First-principles data

We ran r2SCAN+rVV10 on the reaction MoO2Cl2 → MoO2Cl* + Cl* on (110) face of molybdenum with a half monolayer of atomic oxygen adsorbed in threefold hollow positions (2×1 periodicity) (simulation cell cross-section 1.12 nm²) (remark: its electronic state is in doubt; other bonds change too) and found that its Bader charge of the reacting Cl atom at the transition state is -0.59 e. When the reaction Mo(PhEt)2 → Mo(PhEt)* + PhEt (Mo(PhEt)2 = bis(ethylbenzene)molybdenum) on α-cristobalite SiO2(101) with 4.9 Cl per nm² (1.63 nm² cell) is calculated with r2SCAN+rVV10, the Bader charge of the reacting Cl atom at the transition state is -0.81 e and the Bader charge of the reacting Mo atom at the transition state is 0.93 e.